Computed values

## SrMgAg [P4/nmm]
r²SCAN results
E_form: -0.22 eV atom⁻¹

## HfZr3Ni2Ge2Si2 [Cm]
GGA-PBEsol results
E_form: -0.93 eV atom⁻¹